crystal	symmetry	case	theory	remark	substitution energy [eV]
2H-ScCuO2	P63/mmc	La substituting for Sc, 1 in 8	vdW-DF-cx	-	1.91
Sr5Mg4Zn	P4/mmm	Al substituting for Zn, 1 in 4	r2SCAN	-	-0.01
Cu2ZnI4	I-42m	Ca substituting for Cu, 1 in 10	PET-OMat-S (machine-learned potential)	-	-2.24
intermetallic TiPd₂	No. 139	Ga substitutional on Pd (Ga_Pd), 1 out of 18	r2SCAN	-	-0.69
chalcopyrite CuGaTe2	I-42d	Bi substituting for Cu, 1 in 8	PBEsol	doubtful	2.47
Zn₅Be₂S₄Se₃	No. 160	Bi substitutional on Se (Bi_Se) (site 1 of 3), 1 out of 9	PBEsol	-	3.35
SnGe2Se2Te	P3m1	Ga substituting for Ge (site 2 of 4), 1 in 12	LDA	-	-0.11
calcium rhodium tin antimonide (Ca₂Rh₄Sn₃Sb)	No. 21	Ga substitutional on Sn (Ga_Sn) (4-fold site), 1 out of 9	PBEsol	-	-0.24
Al₄NPAs₂	No. 25	O substitutional on N (O_N), 1 out of 4	HSE06	doubtful: it includes the strain energy of another functional's geometry	-2.45
intermetallic MgPtCuIn	No. 216	Ni substitutional on Cu (Ni_Cu), 1 out of 8	PBEsol	-	-0.08
ferroelectric LiTaO3	R3c	Cd substituting for Li, 1 in 8	r²SCAN+D3(BJ)	-	4.26
tantalum niobium carbide (Ta₄Nb₂C₃)	No. 156	P substitutional on C (P_C) (site 1 of 3), 1 out of 12	r2SCAN	-	2.14
intermetallic La₃Ga	No. 194	Al substitutional on Ga (Al_Ga), 1 out of 6	PBEsol	-	0.35
benitoite-type BaSi₄O₉	-	Pb substitutional on Si (Pb_Si) (4-fold site), 1 out of 8	PBEsol	-	7.35
AlZnNO	No. 29	As substitutional on N (As_N), 1 out of 8	LDA	doubtful: it includes the strain energy of another functional's geometry	4.34
ordered ZnS₀.₆₂₅Te₀.₃₇₅	No. 156	Hg substitutional on Zn (Hg_Zn) (site 6 of 8), 1 out of 32	SCAN+rVV10	doubtful: it includes the strain energy of another functional's geometry	1.41
Al3As2Sb	P1	Zn substituting for Al (site 4 of 6), 1 in 12	SevenNet-0 (machine-learned potential)	-	0.21
ordered Zr₀.₅Ti₀.₅N	No. 99	S substitutional on N (S_N) (site 3 of 6), 1 out of 24	PET-OMat-S (machine-learned potential)	-	3.11
GeS₂ (germanium disulfide)	No. 137	Mg substitutional on Ge (Mg_Ge), 1 out of 8	r²SCAN+D3(BJ)	doubtful	0.08
intermetallic Sc₃ZnAl₂	No. 123	Ga substitutional on Zn (Ga_Zn), 1 out of 4	AM05	doubtful: it includes the strain energy of another functional's geometry	-0.54
Ni3Sn	P63/mmc	Ag substituting for Sn, 1 in 6	LDA	doubtful: it includes the strain energy of another functional's geometry	1.70
Sr₂GeO₄ (strontium orthogermanate)	No. 14	Ru substitutional on Ge (Ru_Ge), 1 out of 4	HSE06	-	3.97
rhombohedral AlBiO₃	-	Se substitutional on Bi (Se_Bi), 1 out of 8	PBEsol	-	4.08
niobium sulfide (Nb₂S)	No. 12	Cl substitutional on S (Cl_S) (site 1 of 2), 1 out of 12	PBEsol	-	1.60